| compound | symmetry | system | theory | calculated lowest direct band-gap energy E_dir [eV] |
|---|---|---|---|---|
| TeI₃ | Cm | lattice parameters set to TeBr₃ values | HISS+SOC | 1.431 |
| ordered ZnS₀.₅Te₀.₅ | P3m1 | uniaxial strain ε = +3% along [11-20] | GW (G0W0 from HSE06) | 1.670 |
| CaTa2O6 | P-31m | - | N12-SX | 6.000 |
| Zn5S3SeTe | R3m | - | r2SCANh | 1.310 |